Calculated properties

r2SCAN+rVV10 with HSE06 band edges run on Sr6SeS5 (C2/m), N substituting for S, site 4h at 0 0.17 0.5, in the growth that favours it most finished: formation energy for EF in the middle of the band gap = 1.41 eV
r2SCAN+rVV10 with HSE06 band edges run on ZnTe (zinc telluride), Te self-interstitial, in the growth that favours it most finished: formation energy for EF in the middle of the band gap = 2.76 eV
r2SCAN with HSE06 band edges run on half-Heusler ScAuSn (F-43m), B substituting for Sn, in the growth that favours it most finished: formation energy for EF in the middle of the band gap = 3.41 eV
r2SCAN with HSE06 band edges run on SnTa2O6 (C2/c), Ta vacancy, in the growth that favours it most finished: formation energy for EF in the middle of the band gap = 4.00 eV